AlCl3 adsorbed on GaN(0001), with three Cl for every four top Ga atoms, coverage 0.95 per nm², intact by RPBE-D3//r²SCAN+rVV10 (remark: not checked against measurements; the slab has an unscreened polarization field) -> ΔE_ads relative to ½ Al2Cl6(g) 0.16 eV